First-principles data

Compound; Space group; Case; Theory; Remark; Result
platinum dialuminide; Fm-3m; brittle cleavage parallel to the (100) crystallographic plane, fluorite, interlayer spacing at the cut 1.47 Å, complementary Pt and Al terminations; r2SCAN meta-GGA; -; "traction at a rigid opening displacement of 1.05 Å 20.6 GPa; traction at a rigid opening displacement of 1.4 Å 15.9 GPa; traction at a rigid opening displacement of 1.9 Å 9.57 GPa; traction at a rigid opening displacement of 2.6 Å 4.13 GPa; traction at a rigid opening displacement of 3.6 Å 1.07 GPa"
amorphous In-Ga-Zn oxide (In:Ga:Zn = 1:3:6); -; "Zn atom (bonded to 3 O and 1 H; to 3 O without the defect; 1.75 Å from the defect) at interstitial H (charge -1; as H on metal; nearest metals Zn at 1.7 Å, Zn at 1.7 Å, Zn at 2.9 Å, Ga at 3.0 Å and Zn at 3.3 Å)"; r2SCAN meta-GGA; "not checked against measurements; a learned potential made the glass; usually not the lowest form at this charge; includes a lasting rearrangement of the glass; without the cell's charged background, about 0.2 eV higher per unit of positive charge; with the core hole its sign may differ"; "Zn 1s binding energy shift without final-state effects, relative to the Zn average in the defect-free film 0.91 eV; Zn 1s binding energy shift in the initial-state approximation, relative to the same atom without the defect 0.43 eV"
CO2(ads) → CO(ads) + O(ads) on tetragonal MoSi2(112) (Si termination, O precoverage 7.3 nm⁻²); -; A = 1.24 nm²; rev-vdW-DF2; "this method missed its lab check on clean surfaces' barriers; the surface itself rearranges; the layer rearranges into a lower form than its reference; the layer has a lower arrangement that the search missed; counts from the reactant's rearranged layer; the top may be too high, as its layer is in a higher form than the reactant's; may include a further rebuilding of the surface; only an estimate, as no saddle converged"; "energy barrier for the surface reaction from the adsorbed initial state 1.05 eV; reverse Ea relative to isolated adsorbed products 1.81 eV"
Si_C near the 4H-SiC(11-20)/SiO2 interface; -; 3.7 Å inside the 4H-SiC as measured from interface 2, site with 4 bonds to Si; HSE06 hybrid DFT; "one site in one model; this method missed its lab check"; isotropic Si-29 hyperfine coupling constant of the atom with the largest spin density, charge state +1 -271.7 MHz
F on O's site in a stack of amorphous HfO2 between TiN(001) electrodes with 5.2 more O per nm²; -; N = 8.6×10¹³ cm⁻², a-HfO2 site coordinated to 4 Hf, 9.5 Å from the electrode's outermost plane at interface 1; HSE06 hybrid DFT; one site in one model; "defect charge state q at the Fermi level of the electrode 1 e; Bader charge transfer from defect to electrode, in electrons gained by the electrode 0.35; minimum bond length at the F atom (F–Hf bond) 2.2 Å; net Bader charge of the F atom -0.83 e"
gaseous InCl3; -; -; PBE0-D3(BJ); -; "d_In-Cl (central atom-ligand bond) 2.294 Å; q_IAO of the central In 1.03 e; q(In) of the central atom from Bader analysis 1.63 e"
the gas-phase oxygen transfer MoOF4 + CO → MoF4 + CO2; -; -; ωB97X-D3(BJ); -; "activation entropy ΔS‡ at 298 K and 1 bar (triplet pathway, relative to isolated reactants) -119.7 J/(mol K); zero-point vibrational energy (ZPVE) contribution to the enthalpy of activation from the isolated reactants on the triplet surface -0.1 kJ mol⁻¹"
reaction Ru(EtCp)(dmpd)* + O* → Ru(dmpd)* + cyclo[C(CH2CH3)(O)CHCHCHCH]* on Ru(0001); -; dmpd: 2,4-dimethylpentadienyl; RPBE//rev-vdW-DF2; "this method puts whole depositions too far uphill; an adsorbed state has a lower form, perhaps behind a barrier"; ΔE_rxn (species adsorbed separately) -0.09 eV
F at the asymmetric 52.2° grain boundary (3 -4 0)/(2 -11 10) (Σ75) in CsCl-type RuAl; -; lowest arrangement found, 3.0 solute atoms per nm²; r2SCAN meta-GGA; "not checked against measurements; the solute changed the boundary's structure"; average ΔE_seg per solute relative to the lowest-energy bulk site in RuAl (negative values favor segregation) -3.79 eV
gaseous RuF2(OH); -; name: difluoro(hydroxo)ruthenium; ωB97M-V//ωB97X-D3(BJ); -; spin multiplicity of the lowest electronic state 4
surface reaction CH3C(CH2)NC(CH3)N_ads → CH3C(CH2)N_ads + CH3CN_ads over Cu(111); -; -; rev-vdW-DF2; this method missed its lab check; energy barrier for the surface reaction from the adsorbed initial state 1.19 eV
atomic B on Co(0001); -; -; r2SCAN+rVV10//rev-vdW-DF2; the same calculation in rev-vdW-DF2 missed its lab check; formation energy ΔEf with respect to gaseous BH3 and H2 -0.05 eV
gaseous Ga(SiH3); -; name: (silyl)gallium; r2SCAN-D4//ωB97X-D3(BJ); not checked against measurements; "IE_v 7.63 eV; adiabatic ionisation potential (AIP) 7.34 eV; EA_vert 0.72 eV; adiabatic electron affinity 0.81 eV; first VDE of the corresponding monoanion 0.84 eV"
the transition state of the gas-phase protolysis TaF5 + N2H4 → Ta(NH2NH)F4 + HF; -; singlet path; ωB97X-D3(BJ); -; "imag. freq. (abs. value) 644 cm-1; Hirshfeld charge of the first reactant fragment -0.30 e"
Mo; Im-3m; in tension along [221], other stresses relaxed; r2SCAN meta-GGA; past the first instability in r2SCAN; "volume change at 22.5% tensile strain 8.9 %; volume change at 25% tensile strain 9.8 %; volume change at 27.5% tensile strain 10.4 %"
sublimation 1/3 Cu3(C5H4F3N2)3(s) → CuC5F3H4N2(g) (C5H4F3N2 has SMILES Cc1cc(C(F)(F)F)n[n-]1); -; molecular crystal, space group Cc, 2 formula units per primitive cell; r2SCAN-D4//rev-vdW-DF2; the same calculation in rev-vdW-DF2 missed its lab check on differences between like compounds; "static sublimation energy without vibrational contributions 346.9 kJ mol⁻¹; estimated sublimation enthalpy ΔH_sub at 298 K (static ΔE_sub − 2RT) 342.0 kJ mol⁻¹"